{"formula": "NpHgAg₂O₆", "sg": "P1̄", "xc": "r2SCAN", "Ag 4d orbital occupancy per atom": 9.6, "Ag 4d-band center vs. VBM (occupied states) [eV]": -2.71, "Hg 5d orbital occupancy per atom": 9.6, "Hg 5d-band center vs. VBM (occupied states) [eV]": -6.34, "Np 6d orbital occupancy per atom": 1.8, "Np 6d-band center vs. VBM (occupied states) [eV]": -4.38}
{"formula": "Dy6FeSb2", "sg": "P-62m", "xc": "r2SCAN+rVV10", "Dy 5d orbital occupancy per atom": 2.2, "E_F-referenced center of mass of the occupied Dy 5d partial DOS [eV]": -1.72, "Fe 3d orbital occupancy per atom": 6.7, "E_F-referenced center of mass of the occupied Fe 3d partial DOS [eV]": -2.57, "Sb 5s orbital occupancy per atom": 1.5, "E_F-referenced center of mass of the occupied Sb 5s partial DOS [eV]": -9.84}
{"formula": "AuAgScY", "sg": "F4̄3m", "xc": "r2SCAN", "Au 5d orbital occupancy per atom": 9.6, "E_F-referenced center of mass of the occupied Au 5d partial DOS [eV]": -5.07}
{"formula": "PdIBr", "sg": "P21/c", "xc": "r2SCAN+rVV10", "Pd 4d orbital occupancy per atom": 9.0, "Pd 4d-band center vs. VBM (occupied states) [eV]": -2.19, "I 5p orbital occupancy per atom": 5.0, "I 5p-band center vs. VBM (occupied states) [eV]": -2.59, "Br 4p orbital occupancy per atom": 5.3, "Br 4p-band center vs. VBM (occupied states) [eV]": -2.90}